DFT results

We ran LAK on r2SCAN geometries on an O atom (bonded to 1 In, 1 Ga and 1 Zn; 3.94 Å from the defect) at interstitial H (charge +1; as a hydroxyl; nearest metals Zn at 2.5 Å, In at 2.6 Å, Ga at 2.6 Å, Zn at 2.6 Å and Zn at 2.8 Å) in low-density amorphous InGaZnO4 (4.75 g/cm³) (remark: such values missed their lab check; a learned potential made the glass; includes a lasting rearrangement of the glass) and found that its quadrupole coupling C_Q of ¹⁷O is 4.00 MHz.